Task: estimate the r²SCAN result for neodymium orthoantimonate (space group No. 14).
Answer: crystallographic density D_x 6.85 g/cc